First-principles data

When Ba2 Hf1 S2 Se2 (I4/mmm, No. 139) is calculated with HSE06 hybrid DFT, the cell volume per atom is 28.8 Å³ per atom.

When Co2Pt2Ni4SiGe3 (I4mm) is calculated with DFT (PBEsol), the cell volume per atom is 12.4 Å³ per atom.